DFT results

| compound | space group | case | lab value | functional | remark | surface energy [J/m2] |
|---|---|---|---|---|---|---|
| Sr2HfTiO6 | I4/m | (100) surface, 11.3 Å film | - | MACE-MPA-0 (machine-learned potential) | - | 1.0 |
| (11-20) rhombohedral Co-Pd compound CoPd surface | R-3m | 7.9 Å film | - | MACE-MPA-0 (machine-learned potential) | - | 1.7 |
| (111) body-centered cubic niobium surface | - | 6.7 Å film | Nb (Im-3m): mean surface energy = 2.1 J/m² (high temperature, near melting point) | LDA | doubtful: it includes the strain energy of another functional's geometry | 2.7 |
| (100) tetragonal Nb-Ga compound Nb3Ga2 surface | P4/mbm | 10.4 Å film | - | PBEsol | doubtful: it includes the strain energy of another functional's geometry | 2.8 |